First-principles data

crystal	symmetry	case	theory	remark	result
VMo3	-	thin film exposing the (010) face, approx. thickness: 9 Å, orientation: {110} (parent cubic basis)	HSE06	doubtful	N(E) within ~0.2 eV of E_F 0.574 states/eV per atom
rhombohedral Sn2Ge3Se2Te3	No. 160	(11-20)-oriented surface, 6.3-Å-thick slab	HSE06	-	ionization potential 5.09 eV
Zr2Rh2Ag	P4/mbm	-	r²SCAN	-	unit-cell parameter a 7.532 Å; unit cell dimension c 3.199 Å
hexagonal Al3AsSb2	No. 186	-	PET-MAD-S 1.6 (machine-learned potential)	-	polycrystalline shear modulus in the Voigt-Reuss-Hill approximation 30.61 GPa; Hill-averaged Young's modulus 77.73 GPa; C11 98.81 GPa; C12 38.19 GPa; C13 27.94 GPa; C33 120.6 GPa
tetragonal Pd4NiAlP	No. 123	-	HISS	-	N(E) within ~0.4 eV of E_F 0.133 states/eV per atom
trigonal TiV8Mo3	No. 156	-	v2-sregTM	-	N(E) within ~0.4 eV of E_F 0.796 states/eV per atom
trigonal CdZn5S5Te	No. 156	neutral sulfur vacancy (V_S) (site 5 of 5), 36-atom supercell, elemental reference states	WC	doubtful: it includes the strain energy of another functional's geometry	formation enthalpy 4.56 eV
trigonal Hg2Zn2SeTe3	No. 156	(11-20)-oriented surface, 4.4-Å-thick slab	HSEsol	-	conduction band minimum below the vacuum level 3.35 eV
tetragonal SrCa2Zn2	No. 127	substitutional cadmium on the calcium site (Cd_Ca), x_Cd = 25%	revTPSS	-	N(E) within ~0.4 eV of E_F 0.699 states/eV per atom
SrCaPtAu	F-43m	(110) surface, 10.2 Å film	LDA	doubtful: it includes the strain energy of another functional's geometry	surface energy per unit area 0.74 J/m²
tetragonal La2YSb2	No. 127	neutral carbon at an interstitial site (C_i), 30-atom supercell, elemental reference states	r²SCAN	-	formation enthalpy -0.71 eV
SrScHfPt2	-	thin film exposing the (100) face, t ≈ 9 Å, outermost Pt atoms replaced with Au	HSE06	-	vacuum work function 3.46 eV